When tetragonal ThRuSn [P4/nmm] is calculated with r²SCAN, the mass density is 10.25 g/cm³, the energy relative to competing phases is 85 meV/atom, the cohesive energy Ec is 5.76 eV per atom and the density of states at the Fermi energy is 0.33 per eV per atom. When Na2BeSe2 [Ibam] is calculated with r²SCAN+rVV10, the mass density is 3.41 g/cm³, the energy relative to competing phases is -21 meV/atom and the cohesive energy Ec is 3.46 eV per atom. We ran r²SCAN+rVV10 on tetragonal Tl4SeCl2 [I-42d] and found that its mass density is 7.64 g/cm³, its energy relative to competing phases is 34 meV/atom and its cohesive energy Ec is 2.95 eV per atom. When monoclinic SnGeCl2F2 [P2_1] is calculated with r²SCAN+rVV10, the mass density is 3.87 g/cm³ and the cohesive energy Ec is 3.71 eV per atom. When LiAlS2 [P-4m2] is calculated with r²SCAN, the mass density is 2.08 g/cm³ and the cohesive energy Ec is 4.22 eV per atom. We ran r²SCAN+rVV10 on monoclinic K2MoO3Se [C2/m] and found that its mass density is 3.44 g/cm³, its energy relative to competing phases is 6 meV/atom and its cohesive energy Ec is 4.69 eV per atom. When cubic LiInSb [F-43m] is calculated with r²SCAN, the mass density is 4.69 g/cm³, the energy relative to competing phases is 212 meV/atom, the cohesive energy Ec is 2.40 eV per atom and the density of states at the Fermi energy is 0.99 per eV per atom. We ran r²SCAN+D4 on monoclinic AgNO3·H2O [C2] and found that its mass density is 3.53 g/cm³ and its energy relative to competing phases is 25 meV/atom. We ran r²SCAN on rhombohedral magnesium hexafluorozirconate [R-3] and found that its mass density is 3.12 g/cm³, its energy relative to competing phases is -3 meV/atom and its cohesive energy Ec is 5.55 eV per atom. When trigonal KSn2H [P3m1] is calculated with r²SCAN, the mass density is 4.02 g/cm³ and the cohesive energy Ec is 2.63 eV per atom. We ran r²SCAN on tetragonal Ba2NF [I4_1/amd] and found that its mass density is 5.51 g/cm³, its energy relative to competing phases is 42 meV/atom and its cohesive energy Ec is 4.35 eV per atom. When orthorhombic NaLi2As [Imm2] is calculated with r²SCAN, the mass density is 2.77 g/cm³ and the cohesive energy Ec is 2.45 eV per atom. When OsOCl2 [Immm] is calculated with r²SCAN, the mass density is 5.95 g/cm³, the energy relative to competing phases is -66 meV/atom and the cohesive energy Ec is 4.24 eV per atom. We ran r²SCAN on CaF2 [Pnma] and found that its mass density is 3.52 g/cm³, its energy relative to competing phases is 35 meV/atom and its cohesive energy Ec is 5.49 eV per atom. When CaF2 (Fm-3m) is measured, the density is 3.18 g/cm³ (natural) and the cohesive energy is 370 kcal/mol, or 5.35 eV per atom (total bonding energy per mole of formula units). We ran r²SCAN+rVV10 on monoclinic potassium germanium chloride [P2_1/m] and found that its mass density is 2.62 g/cm³, its energy relative to competing phases is -33 meV/atom and its cohesive energy Ec is 3.33 eV per atom. We ran r²SCAN on trigonal Li2NiAt6 [P-31m] and found that its mass density is 6.74 g/cm³ and its energy relative to competing phases is 112 meV/atom.